Simulation summary

At the r2SCAN+rVV10 level, a C atom (bonded to 3 H and N; one of 6 alike) of intact adsorbed ZrCp(NMe2)3 on Mo(110), with half a layer of O in threefold hollows (2×1) (coverage 0.89 per nm²) (remark: at best metastable, as a reacted form is lower) shows a shortest bond length C-H of 1.09 Å, a longest bond length C-H of 1.10 Å, a bond length C-N of 1.48 Å and a height above the adsorbate-free surface's top heavy atom of 2.1 Å. At the r2SCAN+rVV10 level, a C atom (in C9H17N2Zr; bonded to 3 H and N; one of 4 alike) of reacted ZrCp(NMe2)3 (split into C9H17N2Zr (on O and Zn) and C2H6N (on Ga)) on clean amorphous InGaZnO4 (at a coverage of 0.86/nm²) (remark: one small patch, and a learned potential made the glass; other products may be lower) shows a shortest bond length C-H of 1.09 Å, a longest bond length C-H of 1.10 Å, a bond length C-N of 1.48 Å and a height above the adsorbate-free surface's top heavy atom of 0.8 Å. At the r2SCAN+rVV10 level, a C atom (bonded to 3 H and C; C-C 1.47 Å) of intact adsorbed acetone on dehydrated a-SiO2 (strained, exposed Si sites, 1.4 free OH nm⁻²) (at a coverage of 0.69/nm²) (remark: one small patch, and a learned potential made the glass; the surface is metastable, as it has a lower form; at best metastable, as a reacted form is lower) shows a shortest bond length C-H of 1.09 Å, a longest bond length C-H of 1.10 Å and a height above the adsorbate-free surface's top heavy atom of 0.5 Å. According to r2SCAN+rVV10, a C atom (bonded to 3 H and C; one of 2 alike) of intact adsorbed acetone on clean (100) surface of TiN (at a coverage of 0.86/nm²) has a shortest bond length C-H of 1.09 Å, a longest bond length C-H of 1.10 Å, a bond length C-C of 1.52 Å and a height above the adsorbate-free surface's top heavy atom of 2.9 Å. According to r2SCAN+rVV10, a C atom (bonded to 3 H and N; one of 6 alike) of intact adsorbed ZrCp(NMe2)3 on amorphous Si3N4 slab terminated by NH2 (4.3 nm⁻²) and NH (4.3 nm⁻²) (at a coverage of 0.86/nm²) (remark: one small patch, and a learned potential made the glass; the surface is metastable, as it has a lower form; partly dissociated, with a bond stretched by over 18%; a bond of the surface opens) has a shortest bond length C-H of 1.09 Å, a longest bond length C-H of 1.10 Å, a bond length C-N of 1.45 Å and a height above the adsorbate-free surface's top heavy atom of 3.2 Å. At the r2SCAN+rVV10 level, a C atom (bonded to 3 H and N; one of 8 alike) of intact adsorbed Zr(NMe2)4 on hydroxylated α-Al2O3(0001), with 15.3 bridging OH per nm² (coverage 0.73 per nm²) shows a shortest bond length C-H of 1.09 Å, a longest bond length C-H of 1.10 Å, a bond length C-N of 1.45 Å and a height above the adsorbate-free surface's top heavy atom of 2.8 Å. At the r2SCAN+rVV10 level, a C atom (bonded to 3 H and N; one of 6 alike) of intact adsorbed Sn(NMe2)4 on bare RuAl(110) (coverage 1.00 per nm²) (remark: partly dissociated, with a bond stretched by over 18%; at best metastable, as a reacted form is lower) shows a shortest bond length C-H of 1.10 Å, a longest bond length C-H of 1.11 Å, a bond length C-N of 1.44 Å and a height above the adsorbate-free surface's top heavy atom of 3.3 Å. According to r2SCAN+rVV10, a C atom (bonded to 3 H and N; one of 9 alike) of intact adsorbed Ta(NMe2)5 on clean Rh(111) (at a coverage of 1.01/nm²) (remark: at best metastable, as a reacted form is lower) has a shortest bond length C-H of 1.09 Å, a longest bond length C-H of 1.10 Å, a bond length C-N of 1.46 Å and a height above the adsorbate-free surface's top heavy atom of 4.8 Å. According to r2SCAN+rVV10, a C atom (in C2H5; bonded to 2 H and C, and to Si of the surface) of reacted AlEt3 (split into C4H10Al (on Si) and C2H5 (on Si)) on pristine p(2×2)-reconstructed Si(100) with buckled dimers (at a coverage of 0.85/nm²) (remark: other products may be lower) has a shortest bond length C-H of 1.09 Å, a longest bond length C-H of 1.10 Å, a bond length C-C of 1.53 Å, a bond length C-Si (to the surface) of 1.89 Å and a height above the adsorbate-free surface's top heavy atom of 1.5 Å. At the r2SCAN+rVV10 level, a C atom (in C2H6N; bonded to 3 H and N; one of 2 alike) of the adsorbed product of the step SiMe3(NMe2) → SiMe3* + NMe2* on clean Ru(0001) (at a coverage of 0.99/nm²) (remark: the product may have lower forms) shows a shortest bond length C-H of 1.10 Å, a longest bond length C-H of 1.11 Å, a bond length C-N of 1.46 Å and a height above the adsorbate-free surface's top heavy atom of 2.7 Å. At the r2SCAN+rVV10 level, a C atom (bonded to 3 H and N; the higher in binding energy of 2 such; one of 2 alike) of gaseous bis(1-dimethylamino-2-methyl-2-propoxo)germanium (Ge(dmamp)2) (gas phase, single molecule) shows a shortest bond length C-H of 1.09 Å, a longest bond length C-H of 1.10 Å and a bond length C-N of 1.46 Å. At the r2SCAN+rVV10 level, a C atom (in C2H7OSi; bonded to 3 H and Si; one of 2 alike) of the adsorbed product of the step O-SiMe2(NMe2)* + H2O → O-SiMe2(OH)* + HNMe2 (earlier: SiMe2(NMe2)2 binds at O-H and loses NMe2 as HNMe2) on hydroxylated monoclinic HfO2(-111) surface (2.3 terminal OH/nm², 2.3 bridging OH/nm²) (at a coverage of 0.76/nm²) (remark: the product may have lower forms) shows a shortest bond length C-H of 1.09 Å, a longest bond length C-H of 1.10 Å, a bond length C-Si of 1.86 Å and a height above the adsorbate-free surface's top heavy atom of 1.4 Å. According to r2SCAN+rVV10, a C atom (bonded to 2 H and 2 C; one of 2 alike) of intact adsorbed 3-hexyne on clean W(110) (at a coverage of 0.88/nm²) has a shortest bond length C-H of 1.09 Å, a longest bond length C-H of 1.12 Å, a bond length C-C of 1.52 Å and a height above the adsorbate-free surface's top heavy atom of 2.7 Å. At the r2SCAN+rVV10 level, a C atom (bonded to 3 H and Si; one of 2 alike) of intact adsorbed SiMe2(NMe2)2 on clean Cu(111) (at a coverage of 1.14/nm²) shows a shortest bond length C-H of 1.09 Å, a longest bond length C-H of 1.10 Å, a bond length C-Si of 1.86 Å and a height above the adsorbate-free surface's top heavy atom of 3.3 Å. At the r2SCAN+rVV10 level, a C atom (in C3H9Si; bonded to 3 H and Si; one of 3 alike) of reacted SiMe3Cl (split into C3H9Si (on Ir) and Cl (on Ir)) on bare Ir(111) (coverage 0.98 per nm²) (remark: other products may be lower) shows a shortest bond length C-H of 1.09 Å, a longest bond length C-H of 1.10 Å, a bond length C-Si of 1.88 Å and a height above the adsorbate-free surface's top heavy atom of 3.2 Å. According to r2SCAN+rVV10, a C atom (in C2H6NSn; bonded to 3 H and N) of reacted Sn(NMe2)4 (split into C2H6NSn (on Si and Ti), 2 × C2H6N (on Ti) and C2H6N (on Si)) on pristine (001) facet of C54-type TiSi2 (at a coverage of 0.64/nm²) (remark: the thin slab distorts; the surface is metastable, as it has a lower form; other products may be lower) has a shortest bond length C-H of 1.09 Å, a longest bond length C-H of 1.10 Å, a bond length C-N of 1.45 Å and a height above the adsorbate-free surface's top heavy atom of 4.6 Å.